First-principles data

r²SCAN, with HSE06's ε∞ gives PbVO3 (space group P4mm) a frequency of the highest optical mode at the Γ point (LO–TO splitting included) of 981 cm^-1 and a largest principal refractive index of 2.28.

r²SCAN+U, with PBEsol+U's ε∞ predicts that Co$_2$Mn$_3$O$_8$ (space group Pmn2$_1$, no. 31) has a frequency of the highest optical mode at the Γ point (LO–TO splitting included) of 721 cm^-1.

r²SCAN+U, with HSE06's ε∞ predicts that Ag$_4$Mn$_3$O$_8$ (space group R32, no. 155) has a frequency of the highest optical mode at the Γ point (LO–TO splitting included) of 656 cm^-1.

r²SCAN+U, with HSE06's ε∞ gives V$_2$SiO$_4$ (space group Fd$\bar{3}$m, no. 227) a frequency of the highest optical mode at the Γ point (LO–TO splitting included) of 946 cm^-1 and a negative-permittivity bandwidth in the 770–1250 cm⁻¹ range of 111.4 cm^-1.

r²SCAN+U, with HSE06's ε∞ gives Li$_2$FeScSi$_4$O$_{12}$ (space group C2, no. 5) a frequency of the highest optical mode at the Γ point (LO–TO splitting included) of 1175 cm^-1.

r²SCAN+U, with PBEsol+U's ε∞ gives LiMnVF$_6$ (space group P321, no. 150) a frequency of the highest optical mode at the Γ point (LO–TO splitting included) of 613 cm^-1.

r²SCAN, with HSE06's ε∞ gives Ni$_3$Mo$_2$O$_8$(TeO$_3$) (space group C2/m, no. 12) a frequency of the highest optical mode at the Γ point (LO–TO splitting included) of 970 cm^-1.

r²SCAN+U, with HSE06's ε∞ predicts that ZnCoSi$_2$O$_6$ (space group C2/c, no. 15) has a frequency of the highest optical mode at the Γ point (LO–TO splitting included) of 1125 cm^-1 and a static birefringence of 0.427.

r²SCAN, with HSE06's ε∞ predicts that potassium ozonide (KO$_3$) (space group I4/mcm, no. 140) has a frequency of the highest optical mode at the Γ point (LO–TO splitting included) of 1084 cm^-1 and a static birefringence of 0.272.

r²SCAN+U, with HSE06's ε∞ predicts that Al3CrO6 (space group R3) has a frequency of the highest optical mode at the Γ point (LO–TO splitting included) of 861 cm^-1.

r²SCAN+U, with HSE06's ε∞ gives Cu$_4$Mg$_2$V$_6$O$_{21}$ (space group P1, no. 1) a frequency of the highest optical mode at the Γ point (LO–TO splitting included) of 1028 cm^-1 and a static birefringence of 0.497.

r²SCAN+U, with HSE06's ε∞ predicts that Sr$_2$CoSi$_2$O$_7$ (space group P$\bar{4}$2$_1$m, no. 113) has a frequency of the highest optical mode at the Γ point (LO–TO splitting included) of 1070 cm^-1.

r²SCAN+U, with HSE06's ε∞ gives Sr2NiWO6 (space group I4/m) a frequency of the highest optical mode at the Γ point (LO–TO splitting included) of 853 cm^-1 and a largest principal refractive index of 2.09.

r²SCAN+U, with HSE06's ε∞ predicts that nickel pyrovanadate (Ni$_2$V$_2$O$_7$) (space group P2$_1$/c, no. 14) has a frequency of the highest optical mode at the Γ point (LO–TO splitting included) of 1000 cm^-1.

r²SCAN, with HSE06's ε∞ gives PaV3O6 (space group R3) a frequency of the highest optical mode at the Γ point (LO–TO splitting included) of 618 cm^-1.

r²SCAN+U, with HSE06's ε∞ gives Sc$_4$V$_2$O$_9$ (space group P$\bar{3}$c1, no. 165) a frequency of the highest optical mode at the Γ point (LO–TO splitting included) of 746 cm^-1 and a largest principal refractive index of 2.13.